Calculated properties

Within r²SCAN, of the electrons alone, at long wavelengths, LaLi2N3Si (C2/m, no. 12) is found to have a refractive index of 2.229 and a Δn of 0.355.
Ge2I2Te (P-3m1, no. 164) was studied in vdW-DF-cx, where its formation enthalpy equals -0.22 eV atom⁻¹.
Within DFT (r2SCAN), P3ScZn3 (R3m, no. 160) is found to have an ε_inf of 14.10, a wavenumber of the lowest optical phonon at the Γ point of 14 cm^-1 and a highest phonon frequency at Γ with the non-analytical term correction of 385 cm^-1.
monoclinic tungsten diphosphide was studied in DFT (r2SCAN), where its volumetric mass density equals 9.25 g/cm³, its cohesive energy equals 5.30 eV atom⁻¹ and its D(EF) equals 0.25 per eV per atom. Experimentally, WP2 (C2/m) has a density of 9.3 g/cm³ (α).
Al6Be3LaNi2 (P6/mmm, no. 191) was studied in DFT (PBE), where its volumetric mass density equals 4.05 g/cm³, its formation energy ΔEcp relative to the most competing phases equals 60 meV per atom, its cohesive energy equals 4.16 eV atom⁻¹ and its D(EF) equals 0.18 per eV per atom.
ClF (chlorine monofluoride) (P2_1/c, no. 14) was studied in r²SCAN+rVV10, where its magnetic moment equals 0.00 Bohr magnetons per atom.
H6Mg2Os (R-3, no. 148) was studied in hybrid DFT (HSE06), where its calculated bandgap energy equals 4.68 eV.
orthorhombic KDA was studied in r²SCAN+rVV10, where its volumetric mass density equals 2.95 g/cm³, its formation energy ΔEcp relative to the most competing phases equals -27 meV per atom and its cohesive energy equals 4.01 eV atom⁻¹. Experimentally, KH2AsO4 (I-42d) has a density of 2.867 g/cm³ (single crystal, 293 K).
Al4LiNi3 (P4/mmm, no. 123) was studied in DFT (r2SCAN), where its electrical resistivity of a square nanowire 8 nm wide at 300 K (r2SCAN) equals 19.2 μΩ cm.
K2NbP2 (Ibam, no. 72) was studied in r²SCAN+rVV10 (remark: the magnetic order is undecided), where its magnetic moment equals 0.00 Bohr magnetons per atom.
Within hybrid DFT (HSE06), Cl2CsF2Rb (I4mm, no. 107) is found to have a calculated smallest direct band-gap energy Eg,dir of 4.73 eV.
Within hybrid DFT (HSE06), BiBr6Sc (R-3, no. 148) is found to have a calculated bandgap energy of 3.24 eV.